formula & symmetry & case & theory & remark & result \\
\hline
O-site F dopant in amorphous InGaZnO (In/Ga/Zn = 2/3/1) & - & at an O site originally bonded to Ga at 1.83 Å, In at 2.01 Å, In at 2.33 Å, Fermi level at the conduction band minimum, against ½F2 and ½O2 & HISS & a learned potential made the glass; not checked against measurements; one site in one model; the ion has left its site, so it's more like an interstitial near a neutral vacancy & E^f (q = -1) -0.81 eV \\
the reaction O2* → 2 O* on Si-terminated Mo5Si3(110) & - & - & r²SCAN+rVV10//rev-vdW-DF2 & not checked against measurements & reaction energy with each species adsorbed separately -4.65 eV \\
(0001) surface of β-Si$_{3}$N$_{4}$ with NH$_{2}$ and NH coverages of 6.0 and 6.0 nm⁻² & - & surface N atom (bonded to 2 H and Si, and to Hf of the adsorbate; donating an H bond to N; level with the adsorbate-free surface's top heavy atom; one of 3 alike) beside the adsorbed product of the step N-H* + HfBr4 → N-HfBr3* + HBr, coverage 0.67 per nm² & r²SCAN ΔSCF on r²SCAN+rVV10 geometries & its lab check passed, but had no case like this; the product may have lower forms & N 1s XPS binding energy referred to the vacuum level of the surface before adsorption and calibrated to a single measured peak 402.20 eV; ΔE$_{B}$(N 1s) relative to the substrate line 1.78 eV; initial-state component of the N 1s binding energy shift with respect to the substrate line 1.21 eV; core-hole screening contribution to the N 1s BE shift relative to the substrate signal 0.57 eV \\
HfCp2Me2 adsorbed on Ru(0001), with a full layer of H in fcc hollows & - & coverage 0.99 per nm², intact & r²SCAN+rVV10 & - & deformation energy of the surface 0.00 eV; deformation energy of the adsorbate 0.00 eV; interaction energy of the deformed adsorbate and surface -0.71 eV; nonlocal vdW term of the adsorption energy -0.61 eV \\
an O vacancy holding one H in amorphous In-Ga oxide (In:Ga = 1:2) & - & charge +1, with H bonded to Ga at 1.64 Å, In at 1.96 Å, and 2.54 Å from the nearest O & r2SCAN & a learned potential made the glass; this method's wavenumbers just missed their lab check & harmonic ν$_{max}$ of H 1795 cm⁻¹; net charge on H by Bader partitioning -0.47 e \\
H$_{2}$S adsorbed on the clean TiC(100) surface & - & coverage 0.82 per nm², intact & r²SCAN+rVV10 & at best metastable, as a reacted form is lower in r2SCAN+rVV10 & deformation energy of the surface 0.04 eV; deformation energy of the adsorbate 0.00 eV; interaction energy of the deformed adsorbate and surface -0.59 eV; nonlocal vdW term of the adsorption energy -0.17 eV; ΔZPE of adsorption 0.07 eV; highest harmonic ν̃ of the adsorbate 2670 cm⁻¹ \\
rock salt-type AlN:Lu (4.17% of cations) & - & stress-free, one quasi-random Al46Lu2N48 cell & HSE06 on r²SCAN+rVV10 geometries & this method missed its lab check & computed bandgap (counting any defect levels) 5.40 eV \\
Ge & Fd$\bar{3}$m & Ge PKA, bonded to 4 Ge, 144-atom cell at 0 K, kicked along [-0.04 -0.73 1], 35° from pointing at a bonded neighbour, on a line that passes 0.6 Å from the Ge atom 4.0 Å ahead & r²SCAN molecular dynamics & not checked against measurements; from the kinematics of one head-on collision with a free atom & threshold H ion energy for any lasting displacement damage 909 eV; threshold He ion energy for any lasting displacement damage 248 eV; threshold B ion energy for any lasting displacement damage 109 eV; threshold F ion energy for any lasting displacement damage 74.7 eV; threshold Ar ion energy for any lasting displacement damage 53.6 eV; threshold As ion energy for any lasting displacement damage 49.1 eV \\